When the (010) surface of Mg₆InBi₅ (#2) (19.6 Å film) is calculated with PET-MAD-S 1.6 (machine-learned potential), the E_surf is 0.39 J/m^2.

We ran PET-OMat-S (machine-learned potential) on a neutral Zn monovacancy in Y₄ZnSe₃ (#221) (32-atom cell, from the pure elements) and found that its E_f is 0.92 eV.

We ran PBEsol on Cu₂CdHfS₄ (#42) (remark: doubtful: it relaxed to a cell whose proportions differ from the given one's by over 8%) and found that its electron effective mass m* is 0.67 m₀.

We ran PBEsol on a neutral Ge monovacancy (9-fold site) in TiTaGe (#157) (27-atom cell, from the pure elements) and found that its E_f is 3.10 eV.

We ran r²SCAN+SOC on a neutral Ge vacancy (next to 5 Mo and 5 W) in W5Mo5Ge6 (P1) (32-atom cell) and found that its density of states within about 0.4 eV of the Fermi energy is 0.559 states/eV per atom.

When ZnAlAsS (#8) is calculated with PET-OMat-S (machine-learned potential), the bulk elastic modulus is 64 GPa.

When a neutral Ti monovacancy (14-fold site) in ordered TiNiCuIn₀.₅Al₀.₅ (#115) (32-atom cell) is calculated with PBEsol, the density of states within about 0.4 eV of the Fermi energy is 0.562 states/eV per atom.

When a Si-for-Sn substitution (7-fold site) in Ru₃Sn₇ (#229) (1 in 28) is calculated with HSE06 (remark: doubtful: the cell isn't fully relaxed), the calculated gap between the highest occupied and lowest unoccupied levels is 0.000 eV.

When a neutral Al monovacancy (8-fold site) in Ni₃Cu₃Al₂ (#160) (32-atom cell, from the pure elements) is calculated with r2SCAN, the E_f is 2.38 eV.

We ran rVV10 on YMn2B2 (I4/mmm) and found that its net magnetic moment μ is 0.30 μB per atom.

We ran r2SCAN on Rb substituting for Ba in Li2BaCaP2 (P-3m1) (1 in 4) and found that its ΔE_sub is 2.36 eV.

We ran HSE06 on a neutral Ni-on-Cu antisite in HfNiCuIn (#164) (32-atom cell) and found that its density of states within about 0.4 eV of the Fermi energy is 0.403 states/eV per atom.

When BaAgInP2 (C2/m) is calculated with PBEsol, the heat of formation is -0.49 eV per atom.

When the (110) surface of AgBO2 (I-42d) (8.2 Å film) is calculated with PBEsol, the electron affinity is 4.39 eV.

When the (110) surface of AuAsTe (#14) (8.4 Å film) is calculated with r2SCAN, the ionization potential (IP) is 4.92 eV.

We ran r2SCAN on a neutral Br interstitial in Tl2InBiBr6 (R3) (30-atom cell, from the pure elements) (remark: doubtful: it includes the strain energy of another functional's geometry) and found that its E_f is -0.70 eV.